Calculated properties

Ba2AgSb (Fm-3m), (110) surface, 5.8 Å film; DFT (PBE) (remark: doubtful: it includes the strain energy of another functional's geometry); surface energy σ 0.39 J/m2
AgCuAl (No. 44), neutral vacant Al site, pure-element reservoirs, 27-atom supercell; DFT (PBEsol); formation energy E_f 1.32 eV
Au2PbP2 (No. 63), Si incorporated on the Pb sublattice, on 1 of 6 sublattice sites; DFT (PBEsol); ΔE_sub 1.09 eV
NaAlAsI(110) surface (No. 69), 14.7-Å-thick slab; DFT (PBE); surface energy σ 0.22 J/m2
hafnium germanate (HfGeO4) (No. 13); DFT (PBEsol); minimum interatomic distance 1.887 Å
RbAuI3(100) surface (No. 12), 5.9-Å-thick slab; MACE-MPA-0 (machine-learned potential); surface energy σ 0.09 J/m2
CsTiI2Cl (No. 123); DFT (PBEsol); formation enthalpy -1.33 eV per atom
La2SO6(001) surface (No. 15), 4.0-Å-thick slab; DFT (PBE); surface energy σ 0.64 J/m2
NbMoTe4 (No. 187), neutral vacant Nb site, supercell of 24 atoms; rev-vdW-DF2; density of electronic states g(E) within roughly 0.4 eV on either side of the Fermi level 0.376 states/eV per atom
ScAgP2S6 (P-31c), sheet, 2 layers; PET-OMAD-S+D3(BJ) (machine-learned potential); cleaving energy 0.53 J/m2
PdTe2 (P-3m1); DFT (PBEsol); density of electronic states g(E) within roughly 0.4 eV on either side of the Fermi level 0.481 states/eV per atom
MoSi(001) surface (No. 198), 7.3-Å-thick slab; DFT (PBEsol); surface energy σ 2.46 J/m2
ordered PbS0.5Se0.5 (No. 31); MACE-MPA-0 (machine-learned potential); VRH shear modulus G 19.18 GPa; E_Hill 49.45 GPa; νH 0.289; speed of sound (longitudinal, polycrystalline) 2.927 km/s; vt (polycrystal) 1.595 km/s; θD from the mean sound velocity 172.5 K
HfZrSe2Te2 (P-3m1), Ti substituting for Hf, 1 in 4; r²SCAN+D3(BJ) (remark: doubtful); density of electronic states g(E) within roughly 0.4 eV on either side of the Fermi level 0.240 states/eV per atom
ordered W0.5Mo0.5Te2 (No. 11), Bi incorporated on the W sublattice, on 1 of 4 sublattice sites; DFT (PBE); density of electronic states g(E) within roughly 0.4 eV on either side of the Fermi level 0.443 states/eV per atom
HfNb2CN2 (No. 164), Na incorporated on the Hf sublattice, on 1 of 4 sublattice sites; optB86b-vdW; density of electronic states g(E) within roughly 0.4 eV on either side of the Fermi level 0.283 states/eV per atom
kyanite (Al2SiO5), neutral vacant O site (site 5 of 10), pure-element reservoirs, 32-atom supercell; vdW-DF (remark: doubtful: it includes the strain energy of another functional's geometry); formation energy E_f 7.05 eV
Ba2H3NSe6 (No. 189); DFT (PBE); volume per atom 25.1 Å³ per atom
GaAlNP (No. 25), neutral vacant N site, pure-element reservoirs, 32-atom supercell; r2SCAN meta-GGA; formation energy E_f 2.99 eV
ordered Sn0.1Si0.4Ge0.5 (No. 44); GFN1-xTB (tight binding); volume per atom 23.9 Å³ per atom
sodium chloride (NaCl), thin film exposing the (001) face, slab thickness of about 14 Å; DFT-LDA; conduction band minimum below the vacuum level 1.49 eV
beta-silicon nitride(0001) surface, 7.3-Å-thick slab; DFT (PBEsol); surface energy σ 2.92 J/m2; vs observed: Si3N4 (phase not stated): mean surface energy 1.8 J/m² (powder, clean, not oxidised)
LiCuS2(100) surface (No. 58), 8.8-Å-thick slab; DFT (PBEsol); conduction band minimum below the vacuum level 5.16 eV
ferroelectric orthorhombic hafnium oxide(100) surface, 7.8-Å-thick slab; SCAN; conduction band minimum below the vacuum level 2.94 eV; vs observed: HfO2 (phase not stated): electron affinity 2.7 eV